According to DFT (PBEsol), CoInSi (P21/m) has a calculated electronic band gap of 0.00 eV.
According to r2SCAN meta-GGA, K2Li2SnTe4 (C222) has a calculated electronic band gap of 1.15 eV.
At the DFT (PBEsol) level, Cu2InSbO6 (R3) shows a calculated electronic band gap of 0.00 eV.
According to HSE06 hybrid DFT, Mo4Cu (I4/m) has a calculated electronic band gap of 0.00 eV.
At the M06-SX level, AgTlTe (Pnma) shows a calculated electronic band gap of 1.16 eV.
According to optPBE-vdW, SrCaAg2 (Fm-3m) has a calculated electronic band gap of 0.00 eV.
At the HSE06 hybrid DFT level, Li2MgZnH6 (R3) (at 6 GPa) shows a calculated electronic band gap of 3.95 eV.
According to HSE06 hybrid DFT, Zr8Pd (I4/mmm) (on the lattice of Ta8Pd) has a calculated electronic band gap of 0.00 eV.
According to DFT (PBEsol), TiGeSi2O8 (Immm) (-0.8% biaxial strain in the (001) plane) has a calculated electronic band gap of 1.64 eV.
At the GW (G₀W₀@HSE06) level, Na2SrSiO4 (I-42m) shows a calculated electronic band gap of 7.08 eV.
According to DFT-LDA, YIrCoO6 (P312) (remark: not the ground state) has a calculated electronic band gap of 0.00 eV.
At the HSEsol+SOC level, chalcopyrite zinc germanium diphosphide (I-42d) (+0.5% biaxial strain in the (110) plane) shows a calculated electronic band gap of 1.81 eV. Experiment gives unstrained ZnGeP2 (chalcopyrite, I-42d) a band gap of 2.2 eV (0 K, direct).
According to LDA+U, La3FeO (Pm-3m) has a calculated electronic band gap of 0.00 eV.
At the HSE06 hybrid DFT level, vanadium diphosphide (C2/m) (+1.6% uniaxial strain along [001], other dimensions held) shows a calculated electronic band gap of 0.00 eV.
According to GW (G₀W₀@HSE06), YAuS2 (P2/m) has a calculated electronic band gap of 2.09 eV.
At the HSE06 hybrid DFT level, Pb3Sn2S2Se3 (R3m) (-1.5% biaxial strain in the (11-20) plane) shows a calculated electronic band gap of 0.15 eV.
At the AM05 level, AgCu2Al2 (P3m1) shows a calculated electronic band gap of 0.00 eV.
According to HSEsol, In4PAs3 (Amm2) has a calculated electronic band gap of 0.48 eV.
At the HISS+SOC level, AgHg2InSe4 (Cm) shows a calculated electronic band gap of 0.56 eV.
At the r2SCAN0 level, LuAuTe2 (R-3m) shows a calculated electronic band gap of 2.52 eV.
According to HSE06 hybrid DFT, Ca2LaAlO (P4/mmm) has a calculated electronic band gap of 0.00 eV.
At the r2SCAN meta-GGA level, PbMoF6 (R-3) (remark: doubtful: it relaxed to a cell whose proportions differ from the given one's by over 8%) shows a calculated electronic band gap of 0.45 eV.
According to HSE06 hybrid DFT, HgZn2Se3 (Cc) has a calculated electronic band gap of 1.38 eV.
At the HSE06 hybrid DFT level, In2GaAl2Sb5 (R3m) shows a calculated electronic band gap of 0.55 eV.